First-principles data

| Crystal | Case | Method | Remark | Result |
|---|---|---|---|---|
| Si0.5Ge0.5(100)-(2×1):F (one F per dimer atom) | etch step H(g) → H (on the site's neighbour Ge), with the surface's Ge-Ge parted (the first reaction of H• near the Si-Ge back bond of (*Ge)(*GeF)(*Si)SiF), near the site: one Ge that starts bonded to Si at 2.39, Ge at 2.44, Ge at 2.44 and Ge at 2.45 Å, 1.22 nm² cell | r2SCAN+rVV10 | its k-points omit Γ, so the gap may be too wide; one random arrangement of the alloy | highest occupied level of the slab relative to the vacuum level before reaction -7.05 eV; pre-reaction lowest unoccupied energy level of the slab with respect to vacuum -5.64 eV |
| dimerized Ge(100)-(2×1) with one terminal Ge-H bond per dimer atom | etch step (*Ge)GeH3 + *Ge-H → *Ge + *Ge + GeH4(g) (GeH4 leaving, with a neighbour's H; once the site has reacted with 2 H2), 1.28 nm² cell | r2SCAN+rVV10 | its k-points omit Γ, so the gap may be too wide | highest occupied level of the slab relative to the vacuum level before reaction -4.96 eV; pre-reaction lowest unoccupied energy level of the slab with respect to vacuum -3.47 eV |
| α-cristobalite SiO2(101) at a hydroxyl coverage of 4.9 nm⁻² (one OH per silanol Si) | reaction O-GeH3* + NH3 → O-GeH2(NH2)* + H2 (co-reactant's ligand exchange; following O-H* + Ge2H6 → O-GeH3* + GeH4; the grafted Ge is bonded to one O of the surface; GeH3 = germyl), 1.63 nm² cell | r2SCAN+rVV10 | - | E_HOMO − E_vac of the slab after the reaction step with any gaseous product removed -7.29 eV; position of the reacted slab's lowest empty electronic state relative to E_vac after release of any product gas -1.05 eV; Δμ_⊥ per cell after the step vs. the surface before it (positive outward, any gas product removed) 0.32 e Å |
| NH2/NH-terminated β-Si3N4(0001) (6.0 NH2/nm², 6.0 NH/nm²) | etch step (*N)2Si(OH)2 + HF(g) → (*N)SiF(OH)2 + *NH (HF breaking the Si-N back bond; once the site has reacted with 1 H2O; the site also has a dative bond to *NH2), 1.50 nm² cell | r2SCAN+rVV10 | - | highest occupied level of the slab relative to the vacuum level before reaction -4.41 eV; pre-reaction lowest unoccupied energy level of the slab with respect to vacuum -0.59 eV; change in outward dipole moment per cell from the initial surface to the transition state -0.03 e Å |
| diamond(100)-(2×1), with one H on each dimer atom | etch step (*C)2(*CH)CH + HF(g) → (*C)2(*CH)CF + H2(g) (HF replacing H), 1.01 nm² cell | r2SCAN+rVV10 | its k-points omit Γ, so the gap may be too wide | highest occupied level of the slab relative to the vacuum level before reaction -4.66 eV; pre-reaction lowest unoccupied energy level of the slab with respect to vacuum -0.30 eV; vacuum-referenced energy of the slab's highest occupied state after reaction and desorption of any volatile product -4.96 eV |
| Si2N2O (amorphous, surface groups per nm²: 1.7 NH2, 3.4 OH, 3.4 NH) | etch step (*NH)(*O)SiF2 + HF(g) + HF(g) → (*NH)SiF3 + *OH + HF(g) (HF breaking the Si-O back bond, with a second HF as the proton's relay; once the site has reacted with 1 HF), at the Si that starts bonded to F at 1.58, F at 1.60, O at 1.62 and N at 1.68 Å, whose 1.62 Å bond breaks, 1.18 nm² cell | r2SCAN+rVV10 | one patch of a glass that a learned potential made; one site of one small amorphous model; the surface is metastable, as it has a lower form | highest occupied level of the slab relative to the vacuum level before reaction -5.51 eV; pre-reaction lowest unoccupied energy level of the slab with respect to vacuum -1.11 eV |
| uncovered GaSb (110) crystal face | etch step *SbH + HBr(g) → Br (on 1 Ga) + *SbH-H (HBr splitting its H-Br bond; once the site has reacted with 1 HBr), 1.58 nm² cell | r2SCAN+rVV10 | its k-points omit Γ, so the gap may be too wide | highest occupied level of the slab relative to the vacuum level before reaction -5.32 eV; pre-reaction lowest unoccupied energy level of the slab with respect to vacuum -4.00 eV |
| AlN(11-20) (clean surface) | neutral Sn atom on Al's site, 1.07 nm² cell | r2SCAN+rVV10 | its k-points omit Γ, so the gap may be too wide; the reference has a trapped carrier, so it depends on that one's depth | highest occupied level of the slab (with Sn in the third atomic layer, relative to vacuum) -3.43 eV; lowest unoccupied level of the slab (with Sn in the third atomic layer, relative to vacuum) -2.55 eV; highest occupied level of the slab (with Sn in the fourth atomic layer, relative to vacuum) -3.26 eV; lowest unoccupied level of the slab (with Sn in the fourth atomic layer, relative to vacuum) -2.62 eV |
| dimerized Si(100)-(2×1) with one terminal Si-Cl bond per dimer atom | etch step (*O)2(*SiCl)SiCl + Cl2(g) → (*O)2SiCl2 + *SiCl2 (Cl2 breaking the Si-Si dimer bond; O inserted in two of its back bonds), 1.18 nm² cell | r2SCAN+rVV10 | its k-points omit Γ, so the gap may be too wide | highest occupied level of the slab relative to the vacuum level before reaction -6.20 eV; pre-reaction lowest unoccupied energy level of the slab with respect to vacuum -4.61 eV |
| hydroxylated monoclinic HfO2(001) surface bearing 7.6 bridging OH per nm² | reaction O-H* + TiCl4 → O-TiCl3* + HCl (first ligand exchange), 1.06 nm² cell | r2SCAN+rVV10 | - | highest occupied level of the slab relative to the vacuum level before the reaction -7.11 eV; lowest unoccupied energy level of the starting slab with respect to vacuum -2.31 eV; E_HOMO − E_vac of the slab after the reaction step with any gaseous product removed -7.97 eV; position of the reacted slab's lowest empty electronic state relative to E_vac after release of any product gas -4.43 eV |
| GaN(10-10), with one F on each top Ga and one H on each top N | etch step *GaF + *N + HF(g) + HF(g) → *GaF-F + *N-H + HF(g) (HF splitting its H-F bond over GaF and N, with a second HF as the proton's relay), 0.99 nm² cell | r2SCAN+rVV10 | - | highest occupied level of the slab relative to the vacuum level before reaction -8.09 eV; pre-reaction lowest unoccupied energy level of the slab with respect to vacuum -5.20 eV; vacuum-referenced energy of the slab's highest occupied state after reaction and desorption of any volatile product -8.24 eV; bottom of the slab's unoccupied states relative to vacuum at the end of the step, with any evolved gas removed -5.34 eV |
| AlN(10-10) passivated with one NH2 group per top-layer Al and one H atom per top-layer N | reaction N-AlCl2* + NH2 → N-AlCl(NH2)* + Cl (ligand's substitution by a radical; following N-H* + AlCl3 → N-AlCl2* + HCl; the grafted Al is bonded to one N and two NH2 of the surface), 0.93 nm² cell | r2SCAN+rVV10 | - | highest occupied level of the slab relative to the vacuum level before the reaction -6.15 eV; lowest unoccupied energy level of the starting slab with respect to vacuum -2.15 eV; change in outward dipole moment per cell from the initial surface to the transition state 0.48 e Å |
| H-terminated 4H-SiC(000-1) (one H per surface C atom) | etch step (*Si)3CH + CF3(g) → (*Si)3C• + CHF3(g) (CF3• taking H), 0.98 nm² cell | r2SCAN+rVV10 | on the hexagonally stacked one of this polytype's two terraces | highest occupied level of the slab relative to the vacuum level before reaction -4.09 eV; pre-reaction lowest unoccupied energy level of the slab with respect to vacuum -1.16 eV; change in outward dipole moment per cell from the initial surface to the transition state -0.28 e Å |
| hydroxylated ZrO2(-111) (monoclinic) bearing 2.3 terminal OH/nm², 2.3 bridging OH/nm² and 2.3 H2O/nm² | etch step HCl(g) → Cl (on 1 Zr) + H (on 1 O) (HCl splitting its H-Cl bond, starting over Zr and O), 1.33 nm² cell | r2SCAN+rVV10 | - | highest occupied level of the slab relative to the vacuum level before reaction -6.65 eV; pre-reaction lowest unoccupied energy level of the slab with respect to vacuum -2.17 eV; change in surface-normal dipole per cell with products adsorbed vs. the pre-reaction surface (outward positive) -0.24 e Å |
| hydroxylated α-Al2O3 (0001) with a bridging OH density of 15.3 nm⁻² | reaction O-H* + NbF5 → O-NbF4* + HF (first ligand exchange), 1.37 nm² cell | r2SCAN+rVV10 | - | E_HOMO − E_vac of the slab after the reaction step with any gaseous product removed -6.87 eV; position of the reacted slab's lowest empty electronic state relative to E_vac after release of any product gas -2.68 eV; Δμ_⊥ per cell after the step vs. the surface before it (positive outward, any gas product removed) -0.98 e Å |
| bare (111)-oriented bixbyite Y2O3 surface | etch step *OH + *OH → *O + H2O(g) (H2O forming from OH and a neighbouring OH; once the site has reacted with 2 HBr), 1.94 nm² cell | r2SCAN+rVV10 | - | vacuum-referenced energy of the slab's highest occupied state after reaction and desorption of any volatile product -6.20 eV; bottom of the slab's unoccupied states relative to vacuum at the end of the step, with any evolved gas removed -2.87 eV; change in supercell dipole along the outward surface normal, from the pre-reaction surface to the post-reaction surface free of gaseous products -0.31 e Å |
| amorphous InGaZnO4 with a surface OH density of 6.9 nm⁻² | reaction OH* + MeOH → OMe* + H2O (surface group's replacement), 1.16 nm² cell | r2SCAN+rVV10 | one patch of a glass that a learned potential made | E_HOMO − E_vac of the slab after the reaction step with any gaseous product removed -5.84 eV; position of the reacted slab's lowest empty electronic state relative to E_vac after release of any product gas -3.94 eV; Δμ_⊥ per cell after the step vs. the surface before it (positive outward, any gas product removed) 0.04 e Å |